Simulation summary

| Compound | Space group | System | Method | Remark | Result |
|---|---|---|---|---|---|
| rutile TiO2 | P42/mnm | Cr substitutional on Ti, +1 charge state, S = 1/2, symmetry close to C1 | DD-PBE0 on HSE06 geometries | - | total chromium spin population 1.08 electrons; total oxygen spin population -0.13 electrons; total titanium spin population 0.04 electrons |
| cubic Y2O3 | Ia-3 | Ca–Zr complex (Ca_Y–Zr_Y), charge -1, spin 1/2, on the Y site with 6 O at a mean 2.28 Å and the Y site with 6 O at a mean 2.28 Å, about C1 symmetry, nucleus: Ca with 6 O at 2.35 to 2.44 Å, part of the defect, 3.57 Å from the atom with the most spin | DD-PBE0 on HSE06 geometries | - | calcium-43 NQCC -4.16 MHz; Voronoi atomic spin population ρ 0.001 electrons |
| diffusion of the pair of substitutional Ag and a vacancy on Si sites along the (211) twin boundary in C11b MoSi2 | - | - | r2SCAN | not checked against measurements; may be too low, as the bulk's cell is small | segregation energy referenced to the identical defect in bulk MoSi2 (negative values favor segregation) -3.53 eV |
| amorphous SiO2 with 4.1 OH per nm² | - | etch step (*O)2SiF2 + HCl(g) + H2O(g) → (*O)SiClF2 + *OH + H2O(g) (HCl breaking the Si-O back bond, with H2O as the proton's relay; once the site has reacted with 1 HF), at a site where one Si atom starts bonded to F at 1.57, F at 1.58, O at 1.59, O at 1.61 Å, 1.45 nm² cell | ωB97M-V//r2SCAN+rVV10 with a CCSD(T) cluster correction | not checked against measurements; a proton is already shared or passed in the adsorbed state; one patch of a glass that a learned potential made; one site of one small amorphous model; the surface is metastable, as it has a lower form | E_ads of both molecules together before reaction (negative if bound) -0.97 eV |
| a-In-Zn-O (cation ratio In:Zn = 5:1) | - | Zn atom (neighbours O at 1.96, 1.96, 1.96 and 2.03 Å; nearest metal In at 3.07 Å; 2.4 Å from the defect) at interstitial H (charge +1; as a hydroxyl; nearest metals Zn at 2.4 Å, In at 2.6 Å, In at 2.7 Å, In at 2.8 Å and Zn at 2.8 Å) | HSE06 ΔSCF on r2SCAN geometries | not checked against measurements; a learned potential made the glass; without the cell's charged background, about 0.2 eV higher per unit of positive charge | Zn 2p core-level binding energy shift relative to the Zn average in the defect-free film 0.27 eV |
| MgO | Fm-3m | Ti on Mg's site next to a vacancy of O, charge -1, spin 3/2, about C4v symmetry, nucleus: Ti with 5 O at 2.23 to 2.36 Å, part of the defect and with the most spin | PBEsol on HSE06 geometries | not checked against measurements; not a gapped ground state in this method | e²qQ/h of ⁴⁷Ti 11.2 MHz |
| monoclinic ZrO2 | P21/c | Hg substitutional on Zr, charge -1, spin 1/2, about C1 symmetry, nucleus: Zr with 7 O at 2.01 to 2.33 Å, 4.67 Å from the atom with the most spin | HSE06 | this charge is never the stable one | Nf↑ − Nf↓ in the atom's PAW sphere 0.001 electrons |
| A-type La2O3 | - | Cu substitutional on La, charge +2, spin 1, about C1 symmetry, nucleus: La with 7 O at 2.29 to 2.70 Å, 2.69 Å from the atom with the most spin | PBEsol on HSE06 geometries | a lower, rearranged state exists | Voronoi atomic spin population ρ 0.011 electrons |
| 4H-SiC | P63mc | Ti–vacancy complex (Ti_Si–Va_Si), Si(h) and Si(k) sites, total magnetization 3 μ_B (q = -1) and 2 μ_B (q = -2) | DD-r2SCAN | the same atoms are lower as another defect; the spin is unsure; such values missed their lab check | vertical emission energy for radiative electron capture at charge state -1 0.86 eV; vertical excitation energy from the defect level to the CBM, initial charge state -2 1.55 eV; vertical emission energy for recombination of a valence band hole with the defect in charge state -2 1.95 eV; vertical photoionisation energy for hole release from charge state -1 2.64 eV |
| HfO2 | Pca21 | N on O's site next to Ti on Hf's site, charge 0, spin 1/2, on the O site with 3 Hf at a mean 2.10 Å, about C1 symmetry, nucleus: N with 1 Ti at 1.94 Å and 2 Hf at 2.26 Å, part of the defect and with the most spin | HSE06 | this charge is never the stable one; the electron may be partly the host's own | isotropic part of the nitrogen-14 hyperfine tensor 21.4 MHz; ¹⁴N anisotropic hyperfine constant b (A∥ = a + 2b) 36.9 MHz; e²Qq/h (¹⁴N) 5.50 MHz; quadrupole asymmetry parameter 0.08; Voronoi atomic spin population ρ 0.846 electrons; l = 0 projected spin population in the atom's PAW sphere 0.018 electrons |
| CoSi2 | Fm-3m | random distribution of Sn on the Si sublattice, concentration 18% on the silicon sublattice, 12.1 per 100 sites overall, frozen ions, orientationally averaged | PBEsol + Kubo-Greenwood | over 15% unsure, as the sampled cells differ | ρ0 24.9 uOhm cm; residual resistivity per unit defect concentration 2.1 μΩ cm per % of sites |
| intermediate 2 for water attack cleaving the Si–O bond of Si(OH)3–OSi(OH)3, a cluster model of SiO2, in aqueous solution | - | 6 further explicit waters, in pure water, associative path; at this point: adduct | B3LYP-D4/C-PCM | - | interatomic distance r(Si-O) for the bond to the departing group 1.773 angstrom |
| gas-phase ligand-exchange reaction SnH3Cl + AlH3 → SnH4 + AlH2Cl | - | - | transition-state theory with Eckart tunneling on ωB97M-V//ωB97X-D3(BJ) | not checked against measurements; overstated, as the saddle lies below the reactants | log10 of the high-pressure-limit rate constant (cm³ molecule⁻¹ s⁻¹) at 100 °C -9.4; log10 of the high-pressure-limit rate constant (cm³ molecule⁻¹ s⁻¹) at 200 °C -9.5; log10 of the high-pressure-limit rate constant (cm³ molecule⁻¹ s⁻¹) at 300 °C -9.8; log10 of the high-pressure-limit rate constant (cm³ molecule⁻¹ s⁻¹) at 400 °C -10.1 |
| In adatom on a free-standing 1H-MoS2 monolayer with a single top-side S vacancy, biaxially stretched by 6% | - | - | RPBE on r2SCAN+rVV10 geometries | the same calculation in r2SCAN+rVV10 missed its lab check | E_ads at the most favorable site, referenced to the isolated atom, positive for binding 2.31 eV; energy at the penetration transition state, referenced to the free atom 1.25 eV; relative energy of the deepest site (zero: adatom on pristine sheet) -0.79 eV; energy difference between the penetration transition state and an adatom on the pristine sheet, positive if the transition state is higher 2.77 eV |
| V-doped Si (Fd-3m, 3.12 at.% substitutional V, 1.5×10²¹ cm⁻³) | - | periodic neutral impurities, r2SCAN lattice of the undoped host, spin-orbit coupling neglected | HSE06 on r2SCAN geometries | not checked against measurements; its carriers are neither clearly free nor bound | ΔE_CBM (doped minus undoped, host cores aligned) 0.088 eV; unfolded weight at the conduction band edge Ec 67 %; V character at the bottom of the conduction band 16 % |
| perfect-lattice fcc Au | - | tension normal to (111) at 0 K, lateral lattice fixed, no shear, smallest cell so no slip is possible, tensile stress positive | PBEsol | - | axial stress at an applied strain of 0% 0.2 GPa; axial stress at an applied strain of 3% 5.7 GPa; axial stress at an applied strain of 6% 9.9 GPa; axial stress at an applied strain of 9% 12.8 GPa; axial stress at an applied strain of 12% 14.7 GPa; axial stress at an applied strain of 15% 15.7 GPa |